{"compound": "fluorinated monoclinic HfO2(001), with 7.6 bridging F per nm²", "system": "surface Hf atom (bonded to 4 O and 2 F, and to F of the adsorbate; 1.0 Å below the adsorbate-free surface's top heavy atom) beside intact adsorbed BF3, coverage 0.95 per nm²", "method": "r2SCAN+rVV10", "remark": "one of several forms of this termination; the surface is metastable, as it has a lower form", "Hf-O bond length (min) [Å]": 1.93, "largest bond length d(Hf–O) [Å]": 2.28, "Hf-F bond length (min) [Å]": 2.09, "largest bond length d(Hf–F) [Å]": 2.17, "d(Hf–F_ads) [Å]": 2.22}